Calculated properties

Compound  Space group  System  Theory  Remark  m_e* [m_e]  expt.
half-Heusler ZnLiP  -  -  PBE  -  0.32  -
InS (indium sulfide)  -  two-dimensional structure  GLLB-SC  -  0.67  -
Zn2NI  P3m1, no. 156  -  r2SCAN+D4  -  0.11  -
SrPbF4 (strontium lead fluoride)  P4/nmm, no. 129  -  optB88-vdW  -  0.62  -
ordered W0.5Mo0.5SSe  P3m1, no. 156  -0.75% equibiaxial strain in (0001)  vdW-DF-C09  -  0.52  -
In3ScO6  R3  -  PBE  -  0.26  -
39R-SiC  -  +4.5% equibiaxial strain in (0001)  GFN1-xTB (tight binding)  -  0.69  unstrained SiC (α, wurtzite, P63mc): electron mass = 0.6 m_e
WMo3S8  Imm2  +0.5% biaxial strain in the (010) plane  vdW-DF-C09  doubtful  0.60  -
CsNaSe  F-43m  -  PBE  -  0.30  -
ordered In0.75Ga0.25P  Amm2, no. 38  +0.75% equibiaxial strain in (001)  PBEsol  -  0.06  -
ordered In0.5GaAl0.5O3  Cm, no. 8  -  PBEsol  -  0.24  -
BaPb2Sn3O9 (barium lead tin oxide)  P4/mmm, no. 123  +4.5% strain along [110], no Poisson relaxation  PBEsol  -  0.19  -
Sn2GeSi3N8  Pm  -  PBE  -  0.32  -
LiO4Cl  Cmcm, no. 63  -  PBEsol  -  0.82  -
Pb7S4Se3  R3m, no. 160  -  LDA  doubtful: the gap is so narrow that the bands may be inverted  0.10  -
AlAsS2Se2  P-4, no. 81  ε_[110] = +2%, uniaxial  PBE+D3(BJ)  doubtful: the differences between the cells may be largely numerical noise or rounding  0.75  -
Al3As2Sb  P3m1, no. 156  -  PBE  -  0.09  -
Rb4ZrSe4 (rubidium zirconium selenide)  P-43m, no. 215  -2% equibiaxial strain in (110)  PBE  doubtful  1.02  -
CsLiSnN2 (cesium lithium tin nitride)  P-4m2, no. 115  -0.5% equibiaxial strain in (001)  r2SCAN  -  0.24  -
NaY2FeO6 (sodium yttrium iron oxide)  R-3, no. 148  -  LDA  -  1.36  -
cubic TiSnO3  Pm-3m, no. 221  -  PBE  doubtful  0.68  -
GeSi2O6  C222, no. 21  -  GLLB-SC  -  0.61  -
ordered W0.5Mo0.5Te2  P-6m2, no. 187  +3% equibiaxial strain in (0001)  GLLB-SC  -  0.69  -
brookite TiO2  -  ε_[001] = -3%, uniaxial  LDA  doubtful  1.61  unstrained TiO2 (anatase, I41/amd): electron mass = 1 m_e (smallest effective mass, slightly oxygen-deficient)
PbAl2HfO6 (lead aluminum hafnium oxide)  P4/mmm, no. 123  pressure: 6 GPa  PBE  -  0.51  -
Ge3N4  I-43d, no. 220  -  LDA  -  0.22  -
ordered In0.5Ga0.25Al0.25P  I-4, no. 82  +2% equibiaxial strain in (100)  PBEsol  -  0.10  -
ordered Ga0.25Al0.75As0.75Sb0.25  Ima2, no. 46  -  PBEsol  -  0.14  -
PbZnGeSe4  I-4  -  rev-vdW-DF2  -  0.88  -
1T-HfS2  -  -1.5% equibiaxial strain in (0001)  r2SCAN  -  0.52  -
Sn2OH2  C2/m, no. 12  -  rev-vdW-DF2  -  0.69  -
WSe2 (tungsten selenide)  -  two-dimensional structure, biaxial strain ε_∥ = +0.5%  WC  -  0.31  -